Simulation summary

| crystal | space group | case | functional | result |
|---|---|---|---|---|
| InBSb2 | P-4m2 | +3% biaxial strain in the (100) plane, other dimensions held | PBEsol | mean distance to the nearest neighbour 2.509 Å; shortest distance from In to its first shell of neighbours 2.815 Å; longest distance from In to its first shell of neighbours 2.818 Å |
| Sn2GeSi | C2/m | - | r²SCAN | formation energy 0.12 eV per atom |
| MoAg | P$\bar{6}$m2, #187 | - | MACE-MPA-0 (machine-learned potential) | bulk modulus 152 GPa |
| Ta$_{3}$Mo | P4/mmm, #123 | -0.75% biaxial strain in the (001) plane | LDA | lowest optical phonon at the zone centre (negative if imaginary) 130.8 cm⁻¹ |